Simulation summary

Compound	Method	Distance to the nearest Hf atom at the step's foot [angstrom]	Magnitude of the Hirshfeld spin moment at the step's foot [Bohr magnetons]
single Ir adatom at a type-A step edge (square microfacet) of Hf(0001)	DFT (PBEsol)	2.55	0.00